Calculated properties

Within r2SCAN+rVV10, K₂(NO₂)(NO₃) (Cm) is found to have a mass density of 2.24 g/cc, a formation energy with respect to competing phases of 25 meV per atom and an E_coh of 3.91 eV atom⁻¹.